GGA-PBEsol gives tetragonal RhTa [P4/mmm] a density ρ of 15.31 g/cm^3, an average nearest-neighbor distance of 2.770 Å, a lattice constant a of 2.840 Å, a c-axis lattice parameter of 3.816 Å and an average nearest-neighbor distance at the 12-coordinate Ta site of 2.793 Å.